DFT results

According to r2SCAN+SOC, a neutral Sc vacancy (V_Sc) in InSc₆N₇ [R3̄] (28 atoms per supercell) (remark: doubtful: the moment doesn't fit the electron count, so bands are partly filled on this k-mesh) has a net spin moment of the cell of 1.878 μB, a largest spin moment on one atom of 0.397 μB and a largest orbital moment on one atom, in size of 0.001 μB.
At the HSE12s+SOC level, a (112̄0) slab of Sn₂SrGe₂ [P3̄m1] (9.6 Å thick film) shows a calculated band gap of 0.00 eV.
According to HSE06, neutral interstitial Hf (Hfᵢ) in HfPbTl₂Se₄ [C2/c] (32 atoms per supercell) has a calculated gap between filled and empty levels of 0.000 eV.
According to WC, a (110) slab of Cu₇Rh₃ [C2/m] (10.5 Å thick film) has a work function of 4.63 eV.